Simulation summary

Formula & Symmetry & Case & experimental value & Functional & Remark & Result \\
\hline
gamma-C2S & Pnma & ε$_{biax}$ = -1.5% in the (001) plane & - & PBEsol & - & hole mass (harmonic mean over directions) 3.341 m_e; energy relative to the unstrained cell 3.504 meV/atom; mean in-plane stress, positive in tension -2.509 GPa \\
Sn$_2$WSiO$_8$ & R3m & under 0.5 GPa & - & PBEsol & - & hole mass (harmonic mean over directions) 3.080 m_e \\
quartz (silicon dioxide) & P3$_2$21 & ε$_{biax}$ = -0.5% in the (0001) plane & - & PBE & doubtful: the differences between the cells may be largely numerical noise or rounding & hole mass (harmonic mean over directions) 3.323 m_e \\
Al$_6$PAs$_3$Sb$_2$ & P3m1 & ε$_{biax}$ = -0.8% in the (10$\bar{1}$0) plane & - & PBE & - & hole mass (harmonic mean over directions) 0.266 m_e; energy relative to the unstrained cell 1.357 meV/atom; mean in-plane stress, positive in tension -1.054 GPa \\
Sc$_3$YAl$_2$N$_6$ & Pmm2 & - & - & PBEsol & - & hole mass (harmonic mean over directions) 0.386 m_e \\
YSc$_3$AlInN$_6$ & Pmm2 & uniaxial strain ε = -1.6% along [100] & - & PBEsol & - & hole mass (harmonic mean over directions) 0.577 m_e; energy relative to the unstrained cell 3.605 meV/atom; uniaxial stress, positive in tension -6.115 GPa \\
Cu2CdSiSe4 & I-4 & - & - & PBEsol & - & hole mass (harmonic mean over directions) 0.160 m_e \\
HfGeO$_4$ (hafnium germanate) & Cmmm & - & - & PW91 & - & hole mass (harmonic mean over directions) 1.748 m_e \\
Pb5Ge3O8 & Cm & at 1 GPa & - & GLLB-SC & doubtful & hole mass (harmonic mean over directions) 2.379 m_e \\
ZnSnO$_2$ & P4mm & - & - & r²SCAN+D3(BJ) & - & hole mass (harmonic mean over directions) 0.877 m_e \\
ordered Ba$_{0.5}$Sr$_{0.5}$HfO$_3$ & P4/mmm & under 4.5 GPa & - & TPSS & doubtful & hole mass (harmonic mean over directions) 1.255 m_e \\
Ni2GeO4 & Fd-3m & +1.5% biaxial strain in the (001) plane, other dimensions held & unstrained Ni2GeO4 (spinel, Fd-3m): ordered moment 2.2 μB (for Ni, neutron diffraction) & r2SCAN & - & hole mass (harmonic mean over directions) 1.513 m_e; largest spin moment on one atom 1.664 μB; mean in-plane stress, positive in tension 6.547 GPa \\
Cd2SeTe & Cm & +2% biaxial strain in the (001) plane & - & r2SCAN & - & hole mass (harmonic mean over directions) 0.258 m_e; energy relative to the unstrained cell 5.993 meV/atom; mean in-plane stress, positive in tension 1.472 GPa \\
Sr2BiTaO6 & Pmm2 & - & - & PBE & doubtful & hole mass (harmonic mean over directions) 1.179 m_e \\
ordered ZnS$_{0.625}$Se$_{0.375}$ & P3m1 & uniaxially strained by +2% along [1$\bar{1}$00], zero transverse strain & - & PBEsol & - & hole mass (harmonic mean over directions) 0.388 m_e; energy relative to the unstrained cell 2.629 meV/atom; uniaxial stress, positive in tension 2.284 GPa \\
Mg$_2$Cd$_2$Zn$_3$Se$_7$ & R3m & - & - & PBE & - & hole mass (harmonic mean over directions) 0.324 m_e \\
ordered Cd$_{0.5}$Zn$_{0.5}$Se & P3m1 & - & - & PBEsol & - & hole mass (harmonic mean over directions) 0.196 m_e \\
ordered MoS$_{0.5}$Se$_{1.5}$ & P$\bar{6}$m2 & under biaxial strain of +1.5% in the (0001) plane, other dimensions fixed & - & PBE+D3(BJ) & - & hole mass (harmonic mean over directions) 0.987 m_e; energy relative to the unstrained cell 6.036 meV/atom; mean in-plane stress, positive in tension 3.424 GPa \\
Pb$_3$ZrTi$_2$O$_9$ & Pmm2 & ε$_{biax}$ = +1% in the (010) plane & - & LDA & - & hole mass (harmonic mean over directions) 0.481 m_e; energy relative to the unstrained cell 1.364 meV/atom; mean in-plane stress, positive in tension 1.965 GPa \\
PbHfSi$_3$O$_9$ & P$\bar{6}$c2 & - & - & SCAN & - & hole mass (harmonic mean over directions) 1.142 m_e \\
Ag$_3$PS$_4$ (silver tetrathiophosphate) & Pmn2$_1$ & ε$_{biax}$ = +2.4% in the (001) plane & - & LDA & - & hole mass (harmonic mean over directions) 1.101 m_e \\
CaH12O6Cl2 & P321 & - & - & AM05 & - & hole mass (harmonic mean over directions) 1.801 m_e \\
Pb$_2$Bi$_2$O$_5$ & P2$_1$/c & - & - & SCAN & doubtful & hole mass (harmonic mean over directions) 1.127 m_e \\
ordered Ge$_{0.25}$Si$_{0.75}$O$_2$ & Cmmm & under biaxial strain of +1.6% in the (001) plane, other dimensions fixed & - & PBEsol & - & hole mass (harmonic mean over directions) 1.291 m_e; energy relative to the unstrained cell 7.054 meV/atom; mean in-plane stress, positive in tension 8.127 GPa \\